Calculated properties

BiIn (P6_3/mmc, No. 194); PET-OMat-S (machine-learned potential); energy relative to the F-43m structure 44.00 meV/atom